{"compound": "Ti3Co4Rh", "space_group": "R-3m, No. 166", "method": "PET-OMat-S (machine-learned potential)", "wavenumber of the lowest-lying optical phonon at the Brillouin zone centre (negative if imaginary) [1/cm]": 114.2}
{"compound": "Li3CdIr4Rh4Al4", "space_group": "P-43m, No. 215", "method": "SevenNet-0 (machine-learned potential)", "wavenumber of the lowest-lying optical phonon at the Brillouin zone centre (negative if imaginary) [1/cm]": 74.66}
{"compound": "Pu2O2Se", "space_group": "P-3m1, No. 164", "method": "MACE-MPA-0 (machine-learned potential)", "wavenumber of the lowest-lying optical phonon at the Brillouin zone centre (negative if imaginary) [1/cm]": 71.21}
{"compound": "Sc4RhCo2Mg", "space_group": "R-3m, No. 166", "method": "PET-OMat-S (machine-learned potential)", "wavenumber of the lowest-lying optical phonon at the Brillouin zone centre (negative if imaginary) [1/cm]": 112.8}
{"compound": "Sn3Ge7Pb2", "space_group": "Cm, No. 8", "method": "PET-OMAD-S (machine-learned potential)", "wavenumber of the lowest-lying optical phonon at the Brillouin zone centre (negative if imaginary) [1/cm]": 20.25}
{"compound": "Y2CoAgO6", "space_group": "R-3, No. 148", "method": "PET-OMat-S (machine-learned potential)", "wavenumber of the lowest-lying optical phonon at the Brillouin zone centre (negative if imaginary) [1/cm]": 140.3}
{"compound": "Ta3Ni4Cu", "space_group": "Pmmm, No. 47", "method": "MACE-MPA-0 (machine-learned potential)", "wavenumber of the lowest-lying optical phonon at the Brillouin zone centre (negative if imaginary) [1/cm]": 72.82}
{"compound": "Co6BGe2", "space_group": "P-62m, No. 189", "method": "PET-OMat-S (machine-learned potential)", "wavenumber of the lowest-lying optical phonon at the Brillouin zone centre (negative if imaginary) [1/cm]": 104.5}